* B-type yttrium sesquioxide: DFT (r2SCAN) r²SCAN energy gap without spin-orbit interaction 4.59 eV; vs lab value: Y2O3 (Ia-3): band gap 5.6 eV (approximate)